Calculated properties

With RPBE, we obtain for intergranular sulfur diffusion along the Σ3(112)[1-10] symmetrical tilt boundary in fcc rhodium (remark: the same calculation in r2SCAN missed its lab check) a substitutional sulfur energy relative to the most stable sulfur state there of 0.46 eV, an energy difference between the substitutional S–vacancy pair on Rh sites and the most stable state of S there of 1.18 eV and an excess energy of interstitial or interstitialcy S over the most favorable S state there of 0.00 eV.
Calculations on S diffusing along the (10-13)[1-210] STGB of hcp Ru with DFT-PBEsol (remark: the same calculation in r2SCAN missed its lab check) yield a substitutional sulfur energy relative to the most stable sulfur state there of 0.00 eV, an energy difference between the substitutional S–vacancy pair on Ru sites and the most stable state of S there of 1.10 eV and an excess energy of interstitial or interstitialcy S over the most favorable S state there of 0.07 eV.